Simulation summary

Formula & Space group & Method & Result \\
\hline
BiN$_3$O$_9$ & P2$_1$/c, monoclinic & r²SCAN+rVV10 & b-axis electron effective mass 3.2 mₑ; electron m* at 23° relative to [101] 8.3 mₑ; electron m* at 17° relative to [10$\bar{1}$] 36 mₑ \\
BaDyNbO$_6$Sr & P$\bar{1}$, triclinic & r²SCAN & electron m* at 3° relative to [110] 0.60 mₑ; conduction-band effective mass at 2° from the c axis 0.77 mₑ; electron effective mass along [1$\bar{1}$0] 3.6 mₑ \\
RbBiTeSe & R3m & r²SCAN+rVV10 & electron mass m* in the basal (ab) plane 0.14 mₑ; effective electron mass in the c direction 1.1 mₑ \\
AgC$_4$F$_2$N$_4$P & Pbcm, orthorhombic & r²SCAN & effective electron mass in the c direction 6.0 mₑ; b-axis electron effective mass 14 mₑ; m$_e$* along a 34 mₑ \\
BiO$_4$Rb$_2$Y & P2/m, monoclinic & r²SCAN & b-axis electron effective mass 0.42 mₑ; electron m* at 12° relative to [101] 0.89 mₑ; electron m* at 18° relative to [10$\bar{1}$] 4.4 mₑ \\
Ac$_2$ErRb$_3$Se$_6$ & C2/m, monoclinic & r²SCAN+rVV10 & b-axis electron effective mass 0.50 mₑ; effective electron mass at 5° to the a* axis 0.54 mₑ; conduction-band effective mass at 5° from the c axis 0.67 mₑ \\
Ni$_2$O$_8$Pt$_3$ & C2/m, monoclinic & r²SCAN+U & electron m* at 27° relative to [101] 0.75 mₑ; electron m* at 4° relative to [10$\bar{1}$] 2.6 mₑ; b-axis electron effective mass 3.2 mₑ \\
Cl$_4$CoKNa & P2$_1$/m, monoclinic & r²SCAN+U+rVV10 & conduction-band effective mass at 12° from the c axis 45 mₑ \\
CsKTi2Br8 & P-1 & r²SCAN+U+rVV10 & m$_e$* at 19° from a 17 mₑ; electron m* at 22° relative to [111] 30 mₑ \\
CuPbSScSe$_2$ & Cmcm, orthorhombic & r²SCAN & m$_e$* along a 0.60 mₑ; b-axis electron effective mass 0.68 mₑ; effective electron mass in the c direction 2.3 mₑ \\
Br$_8$CsGa$_2$Hg & R$\bar{3}$, rhombohedral & r²SCAN+rVV10 & electron mass m* in the basal (ab) plane 2.8 mₑ \\
Cd$_2$F$_6$Pb & C2/m, monoclinic & r²SCAN & m$_e$* at 4° from a 0.68 mₑ; b-axis electron effective mass 0.81 mₑ; electron effective mass at 4° from the normal to the ab plane 0.85 mₑ \\
BrErH$_2$O$_2$ & P2$_1$/m, monoclinic & r²SCAN+rVV10 & electron m* at 7° relative to [101] 0.76 mₑ; b-axis electron effective mass 0.98 mₑ; electron m* at 14° relative to [10$\bar{1}$] 2.3 mₑ \\
AcCeK$_2$O$_4$ & P2/m, monoclinic & r²SCAN+U & electron m* at 6° relative to [101] 0.55 mₑ; b-axis electron effective mass 0.67 mₑ; electron m* at 7° relative to [10$\bar{1}$] 0.78 mₑ \\
AgF$_5$Se & Cc, monoclinic & r²SCAN & electron effective mass at 7° from the normal to the ab plane 1.2 mₑ; b-axis electron effective mass 1.5 mₑ; m$_e$* at 7° from a 1.6 mₑ \\
Ir$_2$MnNa$_2$S$_6$ & C2/m, monoclinic & r²SCAN & b-axis electron effective mass 1.2 mₑ; effective electron mass at 15° to the a* axis 4.8 mₑ; conduction-band effective mass at 15° from the c axis 7.1 mₑ \\